Computed values

crystal; space group; system; method; remark; result
La2Ir2Cu intermetallic; C2/m; substitutional Hf on the La site, 1 of 12 replaced; HSE06; -; mean density of states in a window of roughly ±0.4 eV centred on EF 0.462 states/eV per atom
barium niobium oxide (BaNb7O9); P4/mmm; substitutional Ag on the Nb site (site 3 of 3), 7.14% Ag substitution; HSE06; -; mean density of states in a window of roughly ±0.4 eV centred on EF 0.192 states/eV per atom
potassium vanadium antimonide (KV3Sb5); P6/mmm; neutral Sb monovacancy (6-fold site), supercell of 27 atoms; r2SCAN; -; mean density of states in a window of roughly ±0.4 eV centred on EF 0.560 states/eV per atom
ordered SnS0.75Se0.75Te0.5; Pm; substitutional As on the S site (site 3 of 3), 1 of 6 replaced; LDA; -; mean density of states in a window of roughly ±0.4 eV centred on EF 0.263 states/eV per atom
TaRe3S4Te4; R3m; substitutional vanadium on the Ta site, 1 of 4 replaced; PBEsol; -; mean density of states in a window of roughly ±0.4 eV centred on EF 0.419 states/eV per atom
D019 Ni3Sn; -; -; r2SCAN; doubtful: the average over energy may be far from the value at the Fermi level itself, and can even change the other way; mean density of states in a window of roughly ±0.4 eV centred on EF 0.803 states/eV per atom
TiIr2Ga intermetallic; I4/mmm; -; r2SCAN-L; -; mean density of states in a window of roughly ±0.4 eV centred on EF 0.266 states/eV per atom
Co2Pt2NiAl5 intermetallic; Amm2; -; HSE06; -; "mean density of states in a window of roughly ±0.4 eV centred on EF 0.197 states/eV per atom; degree of spin polarisation around EF 14.48 %; largest single-site spin moment (m_max) 1.399 μ_B"
La2Ni3Ga2 intermetallic; P21/m; substitutional In on the Ga site, 1 of 8 replaced; r2SCAN+SOC; -; mean density of states in a window of roughly ±0.4 eV centred on EF 0.661 states/eV per atom
cobalt copper sulfide (Co3CuS8); R-3; -; PBEsol; -; mean density of states in a window of roughly ±0.4 eV centred on EF 0.569 states/eV per atom
Ru2Co4Cu intermetallic; P3m1; substitutional Ag on the Ru site (site 2 of 4), 25% Ag substitution; WC; -; "mean density of states in a window of roughly ±0.4 eV centred on EF 1.051 states/eV per atom; degree of spin polarisation around EF -27.70 %; total spin moment ms of the cell 12.25 μ_B; largest single-site spin moment (m_max) 1.738 μ_B"
Ti5In2Bi intermetallic; I4/mmm; substitutional Tl on the In site, 1 of 8 replaced; r2SCAN+SOC; -; mean density of states in a window of roughly ±0.4 eV centred on EF 0.879 states/eV per atom
CoNi4Cu3 intermetallic; P2/m; neutral Ni on the Co site, supercell of 32 atoms; EV93; -; "mean density of states in a window of roughly ±0.4 eV centred on EF 1.186 states/eV per atom; degree of spin polarisation around EF -51.39 %; total spin moment ms of the cell 12.06 μ_B; largest single-site spin moment (m_max) 1.795 μ_B"
Ba2YCu4O8 (Y124); -; substitutional Li on the Cu site (site 1 of 2), 25% Li substitution; MS1; -; mean density of states in a window of roughly ±0.4 eV centred on EF 0.429 states/eV per atom
Hf6RuGa2; P-62m; Pb substituting for Ga, 1 in 6; SCAN+rVV10; -; mean density of states in a window of roughly ±0.4 eV centred on EF 0.900 states/eV per atom
Zr2Nb2C3; R-3m; neutral C vacancy (next to 6 Nb), 28-atom cell; HSE06; -; mean density of states in a window of roughly ±0.4 eV centred on EF 0.350 states/eV per atom